{"formula": "the gas-phase reaction Zr(NMe2)4(PMe3) → Zr(NMe2)4 + PMe3", "xc": "r2SCAN-D4//PBE0-D3(BJ)", "remark": "not checked against measurements", "bond dissociation enthalpy at 298 K [kJ/mol]": 45.7}
{"formula": "gas-phase reaction Ni(iPrCp)2 → Ni(iPrCp) + iPrCp", "xc": "PBE0-D3(BJ)", "remark": "not checked against measurements", "bond dissociation enthalpy at 298 K [kJ/mol]": 346.1, "entropy change of the reaction at 298 K and 1 bar [J/(mol K)]": 212}
{"formula": "the gas-phase reaction Pt(CO)3 → Pt(CO)2 + CO", "xc": "r2SCAN-D4//PBE0-D3(BJ)", "remark": "not checked against measurements", "bond dissociation enthalpy at 298 K [kJ/mol]": 110.9}
{"formula": "the gas-phase reaction Ta(NEt)(NH2)3 → Ta(NEt)(NH2)2 + NH2", "xc": "r2SCAN-D4//PBE0-D3(BJ)", "remark": "not checked against measurements", "bond dissociation enthalpy at 298 K [kJ/mol]": 410.2}